Simulation summary

r2SCAN+rVV10 run on GeCl4 on hydroxylated anatase TiO2(001) with 4.7 terminal OH per nm², molecularly adsorbed at 0.78 per nm² (remark: not checked against measurements; the real surface's reconstruction is left out) finished: adsorption energy (negative if bound) = -0.50 eV
r2SCAN+rVV10//rev-vdW-DF2 run on Mo(CO)6 adsorbed on the Mo(110) surface precovered with 11.4 × 10^14 H atoms/cm², surface cell area 1.75 nm² (remark: the same calculation in rev-vdW-DF2 missed its lab check on clean surfaces) finished: adsorption energy (negative if bound) = -4.31 eV, change in adsorption energy from the clean surface (positive if weaker) = 0.95 eV
HSE06-D3//r2SCAN+rVV10 run on SiH3Cl adsorbed on hydroxylated α-Al2O3(0001), with 15.3 bridging OH per nm², coverage 0.73 per nm², intact (remark: not checked against measurements) finished: adsorption energy (negative if bound) = -0.54 eV
r2SCAN+rVV10//rev-vdW-DF2 run on N2 adsorbed on CoAl(110) exposing both Al and Co atoms (remark: the same calculation in rev-vdW-DF2 missed its lab check; the slab's lower magnetic state isn't used) finished: adsorption energy (negative if bound) = -1.07 eV, formation energy (against NH3(g) and H2(g)) = 0.92 eV
rev-vdW-DF2 run on Al(N(CH3)2)2F on Al-terminated Al3Ti(110) (remark: this method missed its lab check) finished: adsorption energy (negative if bound) = -2.84 eV, formation energy (against Al(s), CH4(g), NH3(g), HF(g) and H2(g)) = -0.87 eV
ωB97M-V//r2SCAN+rVV10 run on 1,2,4-triazole adsorbed on amorphous Si2N2O with 1.7 NH2, 3.4 OH and 3.4 NH per nm², molecularly adsorbed at 0.85 per nm² (remark: not checked against measurements; one small patch, and a learned potential made the glass; the surface is metastable, as it has a lower form) finished: adsorption energy (negative if bound) = -0.82 eV
RPA+rSE@PBEsol//r2SCAN+rVV10 run on TiCl4/r-SnO2(110) (clean), molecularly adsorbed at 0.78 per nm² (remark: not checked against measurements; partly dissociated, with a bond stretched by over 18%; depends on the slab's thickness; at best metastable, as a reacted form is lower in r2SCAN+rVV10) finished: adsorption energy (negative if bound) = -2.24 eV
ωB97M-V//r2SCAN+rVV10 run on NH3/α-quartz SiO2(0001) (bare, Si–O–Si-terminated), molecularly adsorbed at 0.70 per nm² (remark: not checked against measurements) finished: adsorption energy (negative if bound) = -0.21 eV
rev-vdW-DF2//r2SCAN+rVV10 run on H2S(ads) on bare α-phase MoO3(010), molecularly adsorbed at 0.77 per nm² (remark: not checked against measurements) finished: adsorption energy (negative if bound) = -0.19 eV
RPBE//rev-vdW-DF2 run on SiF4 adsorbed on the Ir(211) surface precovered with 16.4 × 10^14 Si atoms/cm², surface cell area 1.09 nm² (remark: the same calculation in rev-vdW-DF2 missed its lab check on clean surfaces; the surface itself rearranges; the layer rearranges into a lower form than its reference; the layer is metastable) finished: adsorption energy (negative if bound) = 0.01 eV, change in adsorption energy from the clean surface (positive if weaker) = -0.12 eV
r2SCAN+rVV10//rev-vdW-DF2 run on Al(CH3)Cl2 adsorbed on Al/Ir-terminated IrAl(110) (remark: the same calculation in rev-vdW-DF2 missed its lab check) finished: adsorption energy (negative if bound) = -2.15 eV, formation energy (against Al(s), CH4(g), HCl(g) and H2(g)) = -3.70 eV
ωB97M-V//r2SCAN+rVV10 run on atomic H adsorbed on amorphous HfO2 with 6.7 F per nm², coverage 0.84 per nm² (remark: not checked against measurements; one small patch, and a learned potential made the glass; the surface is metastable, as it has a lower form) finished: adsorption energy (negative if bound) = -0.66 eV, adsorption energy (against half a free H2 molecule) = 1.69 eV
vdW-DF2 run on Hf(OtBu)4 adsorbed on bare Ru(0001), coverage 0.63 per nm², intact (remark: the same calculation in r2SCAN+rVV10 missed its lab check) finished: adsorption energy (negative if bound) = -1.13 eV
r2SCAN+rVV10 run on GaCl3 adsorbed on the clean Rh(111) surface, molecularly adsorbed at 1.01 per nm² (remark: this method missed its lab check; counts from the monomer, though the vapour can be largely dimers; at best metastable, as a reacted form is lower in r2SCAN+rVV10) finished: adsorption energy (negative if bound) = -2.78 eV
r2SCAN+rVV10 run on NO on clean CoSi2(111) with a Si-Co-Si trilayer termination, molecularly adsorbed at 0.91 per nm² (remark: not checked against measurements) finished: adsorption energy (negative if bound) = -2.14 eV
rev-vdW-DF2//r2SCAN+rVV10 run on HCl adsorbed on hydroxylated monoclinic ZrO2(-111), with 2.3 terminal OH, 2.3 bridging OH and 2.3 H2O per nm², coverage 0.75 per nm², intact (remark: not checked against measurements; at best metastable, as a reacted form is lower in r2SCAN+rVV10) finished: adsorption energy (negative if bound) = -0.41 eV